Calculated properties

| Compound | Space group | System | Method | Outer atoms move out from slab middle (C) [Å] | Outer atoms move out from slab middle (Hf) [Å] | Outer atoms move out from slab middle (Nb) [Å] |
|---|---|---|---|---|---|---|
| Hf2NbC3 | P-3m1 | (10-12) surface, ending in Hf2NbC3 over Hf2NbC3 | r²SCAN | 0.00 | -0.07 | -0.19 |